First-principles data

scalar-relativistic ωB97M-V run on neon–tin neutral-atom pair in isolation, collision treated classically, repulsive wall only, lowest state found, as a function of relative translational energy (remark: not checked against measurements) finished: σm at 100 eV = 3.46 Å², σm at 300 eV = 2.07 Å², σm at 1000 eV = 1.01 Å², σm at 3000 eV = 0.472 Å²
scalar-relativistic MP2 run on nickel–strontium neutral-atom pair in isolation, collision treated classically, repulsive wall only, lowest state found, as a function of relative translational energy (remark: not checked against measurements; far from CCSD(T), as second order isn't enough) finished: σm at 100 eV = 3.67 Å², σm at 300 eV = 2.36 Å², σm at 1000 eV = 1.36 Å², σm at 3000 eV = 0.704 Å²